First-principles data

Q: What does PBEsol give for Pb5SSe3Te in No. 107 (-0.75% strain applied along the [001] axis)?
A: The theoretical smallest direct gap is 0.210 eV.

Task: estimate the HSE06 result for Au2GaBS4 in No. 82.
Answer: theoretical smallest direct gap 1.761 eV

Experiment gives InAs0.4Sb0.6 (alloy, F-43m) an optical gap of 0.1 eV (298 K, approximate composition of gap minimum; may be raised by Moss-Burstein shift, optical absorption).
Task: estimate the MVS result for In5As2Sb3 in No. 44.
Answer: theoretical smallest direct gap 1.049 eV

Q: What does B3PW91 give for K2NiF4-type Ca2SiO4 in I4/mmm (+3% shear strain between [001] and [100])?
A: The theoretical smallest direct gap is 7.236 eV.